First-principles data

According to r²SCAN, Hg2 O1 (Pn-3m) (on the lattice of Ag2O) has a calculated band gap of 0.00 eV.
According to PBE0@PBE, Cd1 Hg1 S6 Zr2 (R32) (+0.8% biaxial strain in the (0001) plane) has a calculated band gap of 2.58 eV.
At the HSE06@PBE level, wurtzite LiCl shows a calculated band gap of 7.30 eV. Experimentally, LiCl (Fm-3m) has a band gap of 9.33 eV.
According to PBE+D3, delafossite CuAlO2 (R-3m) has a calculated band gap of 1.72 eV.
At the HSE level, cubic perovskite SrTiO3 (-1.5% biaxial strain in the (001) plane) shows a calculated band gap of 3.19 eV. As measured, unstrained SrTiO3 (cubic perovskite, Pm-3m) has a band gap of 3.25 eV.
According to HSE06@PBE, YAH (YAlO3) (-2.4% uniaxial strain along [1-100], other dimensions held) has a calculated band gap of 5.57 eV.
At the GGA-PBEsol level, Ba2 O7 Ta2 (Fd-3m) shows a calculated band gap of 0.93 eV.
According to GGA-PBE, Ba1 Ca1 O6 V2 (P-6m2) (on the lattice of BaCaMn2O6) has a calculated band gap of 0.00 eV.
According to HSE, a two-dimensional (2D) nanosheet of Bi2 S1 Te2 (+3.6% uniaxial strain along a shortest lattice vector) has a calculated band gap of 1.29 eV.
According to GW (G0W0 from PBE), Au1 Br1 (I4_1/amd) has a calculated band gap of 3.37 eV.
At the rVV10 level, TaZrS4 (P-6m2) (on the lattice of TaMoS4) shows a calculated band gap of 0.00 eV.
At the PBEsol0 level, Pb1 Sb2 Te4 (R-3m) shows a calculated band gap of 1.03 eV.
According to GGA-PBE, Al2 Cu9 Ni1 (P-3m1) (at 2.5 GPa) has a calculated band gap of 0.00 eV.
At the revTPSS level, siderite (FeCO3) (remark: doubtful: the run may have ended in a false, metastable or unconverged electronic or spin state) shows a calculated band gap of 0.00 eV.
At the HSEsol level, Hf2ZrGeO8 (Cmmm) shows a calculated band gap of 4.05 eV.
According to r²SCAN, Bi2 Na1 Sb2 Sc1 (Amm2) has a calculated band gap of 0.00 eV.